Calculated properties

Within LAK ΔSCF on r2SCAN geometries, a Ga atom (neighbours O at 1.82, 1.88, 1.90, 2.02 and 2.16 Å; nearest metal Zn at 2.91 Å) in amorphous In-Ga-Zn oxide (In:Ga:Zn = 5:1:6) (defect-free, quenched sample 6) (remark: not checked against measurements; a learned potential made the glass) is found to have a Ga 2p BE shift vs. mean Ga BE of the defect-free film of 0.01 eV.

Within PBEsol ΔSCF on r2SCAN geometries, Bi incorporated on the Ga sublattice (BiGa) in zinc blende AsGa (charge 0, atom: Ga with 4 As at 2.42 to 2.46 Å, 4.1 Å from the defect) (remark: such values missed their lab check, which had only other elements; one k-point can split like atoms by about 0.3 eV) is found to have a binding-energy shift of the Ga 2p photoemission peak from its position in the defect-free material of 0.00 eV.

Within LAK ΔSCF on r2SCAN geometries, a Ga atom (neighbours O at 1.91, 1.93, 1.94, 2.03, 2.09 and 2.20 Å; nearest metal Ga at 2.78 Å; 3.76 Å from the defect) at an O vacancy (charge +2; the missing O was bonded to 3 Ga; nearest metals Ga at 1.9 Å, Ga at 2.2 Å, Ga at 2.6 Å, In at 2.8 Å and Ga at 3.1 Å) in amorphous InGaO_x (In/Ga = 1/2) (remark: not checked against measurements; a learned potential made the glass; includes a lasting rearrangement of the glass; without the cell's charged background, about 0.2 eV higher per unit of positive charge) is found to have a Ga 2p BE shift vs. mean Ga BE of the defect-free film of -0.04 eV.

Within r2SCAN ΔSCF, Cl on C's site next to Ga on Si's site in 4H-SiC (space group P63mc) (4H polytype, charge -2, on the C site with 4 Si at 1.88 to 1.90 Å and the Si site with 4 C at 1.88 to 1.89 Å, atom: Ga with 3 C at 1.94 Å and 1 Cl at 2.30 Å, part of the defect) (remark: such values missed their lab check, which had only other elements) is found to have a Ga 2p core-level binding energy shift relative to substitutional Ga on the Si site in charge state -1 of 0.70 eV, an initial-state component of the Ga 2p XPS chemical shift, referenced to gallium substituting for silicon in the -1 charge state of 0.68 eV and a final-state contribution to the Ga 2p core-level shift relative to Ga on the Si site in charge state -1 of 0.02 eV.

Within LAK ΔSCF on r2SCAN geometries, a Ga atom (with a share of the trapped electrons; neighbours O at 1.88, 1.94, 2.11 and 2.24 Å; nearest metal Ga at 2.46 Å; 1.87 Å from the defect) at an O vacancy (charge 0; the missing O was bonded to 3 Ga; nearest metals Ga at 1.5 Å, Ga at 1.9 Å, Ga at 2.2 Å, Ga at 3.1 Å and Zn at 3.4 Å) in amorphous GaZnO_x (Ga/Zn = 2/1) (remark: not checked against measurements; a learned potential made the glass; includes a lasting rearrangement of the glass) is found to have a Ga 2p BE shift vs. mean Ga BE of the defect-free film of -0.40 eV.

A Ga atom (neighbours O at 1.86, 1.90 and 1.91 Å; H at 1.54 Å; nearest metal Zn at 3.09 Å; 1.54 Å from the defect) at interstitial H (charge -1; as H on metal; nearest metals Ga at 1.5 Å, Ga at 2.7 Å, Ga at 2.8 Å, Ga at 3.2 Å and Zn at 3.4 Å) in amorphous GaZnO_x (Ga/Zn = 5/1) was studied in r2SCAN ΔSCF (remark: not checked against measurements; a learned potential made the glass; usually not the lowest form at this charge; without the cell's charged background, about 0.2 eV higher per unit of positive charge), where its Ga 2p BE shift vs. mean Ga BE of the defect-free film equals 0.15 eV.

Within LAK ΔSCF on r2SCAN geometries, a metal with a share of the trapped electrons at an O vacancy (charge 0) in amorphous In-Ga-Zn oxide (In:Ga:Zn = 1:1:2) (remark: not checked against measurements; a learned potential made the glass; some sites include a lasting rearrangement of the glass) is found to have a Ga 2p core-level shift (CLS) averaged over 22 Ga sites and referenced to the mean Ga binding energy in the defect-free film of -0.36 eV, a Ga 2p BE shift vs. the defect-free film's Ga mean (lowest of 22 Ga sites) of -0.80 eV, a maximum ΔE_B(Ga 2p) over 22 Ga-occupied sites, referenced to the mean for Ga in the defect-free film of 0.12 eV and a Ga 2p ΔBE spread (1σ over the 22 selected sites that are Ga) of 0.25 eV.

Within PBEsol ΔSCF on r2SCAN geometries, Pb on Ga's site in wurtzite GaN (space group P63mc) (charge +1, atom: Ga with 4 N at 1.93 to 1.96 Å, 3.3 Å from the defect) (remark: such values missed their lab check, which had only other elements) is found to have a binding-energy shift of the Ga 2p photoemission peak from its position in the defect-free material of 0.42 eV.

A Ga atom (with a share of the trapped electrons; neighbours O at 1.89, 1.93 and 1.98 Å; nearest metal In at 2.60 Å; 2.78 Å from the defect) at interstitial H (charge -1; as a hydroxyl; nearest metals Zn at 2.3 Å, Zn at 2.4 Å, Zn at 2.6 Å, Ga at 2.8 Å and Ga at 3.5 Å) in amorphous 1:2:1 indium-gallium-zinc oxide was studied in r2SCAN ΔSCF (remark: not checked against measurements; a learned potential made the glass; metals trap two of the electrons, and in HSE06 such forms are almost never as stable as charge +1; includes a lasting rearrangement of the glass; without the cell's charged background, about 0.2 eV higher per unit of positive charge), where its Ga 2p BE shift vs. mean Ga BE of the defect-free film equals -0.08 eV.

Within PBEsol ΔSCF on HSE06 geometries, a Ga atom (bonded to 1 O at 1.89 Å, 1 Cl at 2.26 Å and 2 As at 2.45 to 2.53 Å; bonded to the added Cl; 0.6 Å into the In0.5Ga0.5As from the interface) at a Ga dangling bond (backed by two As and one O) with added Cl (charge 0; 0.1 Å into the In0.5Ga0.5As from the interface) in a stack of Al2O3 on cation-terminated In0.5Ga0.5As(001) (remark: atoms' shifts narrowly missed their lab check; one small model of the interface; the alloy is an ordered stand-in) is found to have a ΔE_B(Ga 2p) relative to the same atom in the defect-free system of 0.45 eV, a Ga 2p core-level shift in the initial-state approximation, with respect to the same atom in the absence of the defect of 0.39 eV and a ΔE_B^final(Ga 2p), screening term only, vs. the same atom without the defect of 0.06 eV.

Within HSE06 ΔSCF, a Ga atom (bonded to 1 O at 1.98 Å and 3 As at 2.46 to 2.48 Å; 2.5 Å from the defect's centre; 1.0 Å into the GaAs from the interface) at an As dangling bond (backed by three Ga) (charge 0; spin moment 1 μB; 1.1 Å into the GaAs from the interface) in a stack of HfO2-covered GaAs(110) (remark: atoms' shifts narrowly missed their lab check; one small model of the interface; the mean of any spin-split line) is found to have a ΔE_B(Ga 2p) relative to the same atom in the defect-free system of -0.05 eV.

Within LAK ΔSCF on r2SCAN geometries, a Ga atom (neighbours O at 1.77, 1.87, 1.88 and 2.06 Å; nearest metal Ga at 2.95 Å; 2.31 Å from the defect) at an O vacancy (charge +2; the missing O was bonded to 1 In and 2 Ga; nearest metals Ga at 2.1 Å, Ga at 2.3 Å, In at 2.4 Å, Ga at 3.1 Å and Ga at 3.2 Å) in amorphous InGaO_x (In/Ga = 1/5) (remark: not checked against measurements; a learned potential made the glass; includes a lasting rearrangement of the glass; without the cell's charged background, about 0.2 eV higher per unit of positive charge) is found to have a Ga 2p BE shift vs. mean Ga BE of the defect-free film of 0.12 eV.

Within r2SCAN ΔSCF on HSE06 geometries, a Ga atom (bonded to 3 N at 1.96 to 2.06 Å and 1 Ga at 2.76 Å; 2.3 Å from the defect's centre; 0.9 Å into the GaN from the interface at the Ga face (0001) of GaN) at an N vacancy with added F (charge 0; 2.2 Å into the GaN from the interface at the Ga face (0001) of GaN) in a stack of coherent epitaxial film of Al0.25Ga0.75N on the (0001) surface of GaN (remark: atoms' shifts narrowly missed their lab check; one small model of the interface; the alloy is an ordered stand-in) is found to have a Ga 2p core-level shift relative to the mean binding energy inside defect-free GaN of -0.26 eV.

Within r2SCAN ΔSCF, the nearest metal to an H on metal at an O vacancy holding one H (charge +1) in amorphous In-Ga-Zn oxide (In:Ga:Zn = 3:2:1) (remark: not checked against measurements; a learned potential made the glass; without the cell's charged background, about 0.2 eV higher per unit of positive charge; some sites include a lasting rearrangement of the glass) is found to have a Ga 2p core-level shift (CLS) averaged over 13 Ga sites and referenced to the mean Ga binding energy in the defect-free film of 0.11 eV, a Ga 2p BE shift vs. the defect-free film's Ga mean (lowest of 13 Ga sites) of -0.45 eV, a maximum ΔE_B(Ga 2p) over 13 Ga-occupied sites, referenced to the mean for Ga in the defect-free film of 0.46 eV, a relative Ga 2p binding energy (Ga mean in the defect-free film set to zero), mean across the 7 sites with 3 O + 1 H coordination of 0.17 eV, a relative Ga 2p binding energy (Ga mean in the defect-free film set to zero), mean across the 6 sites with 4 O + 1 H coordination of 0.05 eV and an In 3d core-level shift (CLS) averaged over 10 In sites and referenced to the mean In binding energy in the defect-free film of 0.09 eV.

Within LAK ΔSCF on r2SCAN geometries, a Ga atom (neighbours O at 1.85, 1.86 and 1.95 Å; H at 1.61 Å; nearest metal Ga at 3.11 Å; 1.61 Å from the defect) at an O vacancy holding two H (charge +2; as one H on metal and a hydroxyl; the missing O was bonded to 2 Ga and 1 Zn; nearest metals Ga at 1.8 Å, Ga at 1.9 Å, Zn at 2.6 Å, Ga at 2.9 Å and Ga at 3.7 Å) in amorphous 1:4:1 indium-gallium-zinc oxide (remark: not checked against measurements; a learned potential made the glass; without the cell's charged background, about 0.2 eV higher per unit of positive charge) is found to have a Ga 2p BE shift vs. mean Ga BE of the defect-free film of 0.15 eV.

A Ga atom (bonded to 3 O at 1.82 to 1.96 Å and 1 N at 1.91 Å; bonded to the added N; 4.1 Å into the amorphous InGaZnO4 from the interface) at an O vacancy with added N (charge +1; 2.2 Å into the amorphous InGaZnO4 from the interface) in a stack of a-SiO2 on a-InGaZnO4 (model 2) was studied in PBEsol ΔSCF on HSE06 geometries (remark: atoms' shifts narrowly missed their lab check; one small model of the interface; includes a wider rearrangement of the stack; atoms move off their sites), where its ΔE_B(Ga 2p) referenced to the average line position inside the a-InGaZnO4 layer without the defect equals 0.33 eV, its initial-state Ga 2p CLS vs. the mean line of the defect-free a-InGaZnO4 interior equals 0.59 eV and its screening contribution to the Ga 2p binding-energy shift with respect to the average inside the a-InGaZnO4 without the defect equals -0.26 eV.

A Ga atom (neighbours O at 1.83, 1.85, 1.87 and 1.92 Å; nearest metal Ga at 3.13 Å; 2.21 Å from the defect) at interstitial H (charge +1; as a hydroxyl; nearest metals Ga at 2.2 Å, Ga at 2.4 Å, Zn at 2.5 Å, Zn at 2.7 Å and Zn at 2.9 Å) in amorphous Ga-Zn oxide (Ga:Zn = 1:2) was studied in HSE06 ΔSCF on r2SCAN geometries (remark: not checked against measurements; a learned potential made the glass; without the cell's charged background, about 0.2 eV higher per unit of positive charge), where its Ga 2p BE shift vs. mean Ga BE of the defect-free film equals 0.42 eV.

Within r2SCAN ΔSCF, the nearest metal to an H on metal at an O vacancy holding one H (charge -1; with two electrons trapped on metals) in amorphous 3:1:1 indium-gallium-zinc oxide (remark: not checked against measurements; a learned potential made the glass; without the cell's charged background, about 0.2 eV higher per unit of positive charge; most sites may ionize in a larger cell; some sites include a lasting rearrangement of the glass; most sites are probably less stable than at charge +1) is found to have a Ga 2p core-level shift (CLS) averaged over 5 Ga sites and referenced to the mean Ga binding energy in the defect-free film of -0.23 eV, a Ga 2p BE shift vs. the defect-free film's Ga mean (lowest of 5 Ga sites) of -0.61 eV, a maximum ΔE_B(Ga 2p) over 5 Ga-occupied sites, referenced to the mean for Ga in the defect-free film of 0.10 eV, an In 3d core-level shift (CLS) averaged over 11 In sites and referenced to the mean In binding energy in the defect-free film of -0.02 eV, an In 3d BE shift vs. the defect-free film's In mean (lowest of 11 In sites) of -0.28 eV and a maximum ΔE_B(In 3d) over 11 In-occupied sites, referenced to the mean for In in the defect-free film of 0.30 eV.

Within HSE06 ΔSCF, a Ga atom (bonded to 4 N at 1.89 to 1.92 Å; 1.9 Å from the defect's centre; 1.5 Å into the GaN from the interface at the N face (000-1) of GaN) at an N dangling bond (backed by three Ga) (charge 0; spin moment 1 μB; 1.1 Å into the GaN from the interface at the N face (000-1) of GaN) in a stack of SiO2/GaN structure with polar interfaces (remark: atoms' shifts narrowly missed their lab check; one small model of the interface; the mean of any spin-split line) is found to have a Ga 2p core-level shift relative to the mean binding energy inside defect-free GaN of -0.11 eV.

A Ga atom (bonded to 3 N at 1.92 to 1.95 Å and 1 S at 2.26 Å; bonded to the added S; 1.7 Å into the Al0.25Ga0.75N from the interface at the N face (000-1) of Al0.25Ga0.75N) at an N dangling bond (backed by two Ga and one Al) with S in place of the N (charge 0; 0.6 Å into the Al0.25Ga0.75N from the interface at the N face (000-1) of Al0.25Ga0.75N) in a stack of Al2O3-covered Al0.25Ga0.75N(0001) was studied in r2SCAN ΔSCF on HSE06 geometries (remark: atoms' shifts narrowly missed their lab check; one small model of the interface; the glass has partly ordered), where its Ga 2p core-level shift relative to the mean binding energy inside defect-free Al0.25Ga0.75N equals 0.26 eV.

A C–Li defect pair (C_{O}–Li_{i}) in β-Ga2O3 (space group C2/m, no. 12) (charge -1, on the O site with 4 Ga at 1.87 to 2.07 Å, atom: Ga with 5 O at 1.92 to 2.20 Å, 1 C at 1.97 Å and 1 Li at 2.25 Å, 2.0 Å from the defect) was studied in PBEsol ΔSCF on r2SCAN geometries (remark: such values missed their lab check, which had only other elements), where its Ga 2p BE shift referenced to the same crystallographic site in the pristine host equals -0.85 eV and its Ga 2p binding energy minus its site-averaged value in the defect-free lattice equals -0.92 eV.

Within r2SCAN ΔSCF on HSE06 geometries, a Ga atom (bonded to 4 N at 1.91 to 2.05 Å; 3.2 Å from the defect's centre; 4.3 Å into the GaN from the interface at the N face (000-1) of GaN) at a Ga vacancy (charge +3; 4.2 Å into the GaN from the interface at the N face (000-1) of GaN) in a stack of Al2O3 on GaN(0001) (remark: atoms' shifts narrowly missed their lab check; one small model of the interface; the glass has partly ordered; atoms move off their sites; not converged with the cell's size) is found to have a ΔE_B(Ga 2p) relative to the same atom in the defect-free system of 0.82 eV.

A Ga atom (bonded to 3 O at 1.77 to 1.80 Å and 1 S at 2.28 Å; bonded to the added S; 1.0 Å into the amorphous InGaZnO4 from the interface) at an O vacancy with added S (charge +2; 1.6 Å into the amorphous InGaZnO4 from the interface) in a stack of amorphous Al2O3 on amorphous InGaZnO4 was studied in r2SCAN ΔSCF on HSE06 geometries (remark: atoms' shifts narrowly missed their lab check; one small model of the interface), where its ΔE_B(Ga 2p) relative to the same atom in the defect-free system equals 0.93 eV.

A Ga atom (with a share of the trapped electrons; neighbours O at 1.86, 1.87 and 2.00 Å; nearest metal In at 2.68 Å; 2.76 Å from the defect) at interstitial H (charge -1; as a hydroxyl; nearest metals Zn at 2.6 Å, In at 2.8 Å, Ga at 2.8 Å, In at 2.8 Å and Zn at 2.9 Å) in amorphous 3:1:2 indium-gallium-zinc oxide was studied in r2SCAN ΔSCF (remark: not checked against measurements; a learned potential made the glass; it may ionize in a larger cell; metals trap two of the electrons, and in HSE06 such forms are almost never as stable as charge +1; without the cell's charged background, about 0.2 eV higher per unit of positive charge), where its Ga 2p BE shift vs. mean Ga BE of the defect-free film equals -0.87 eV.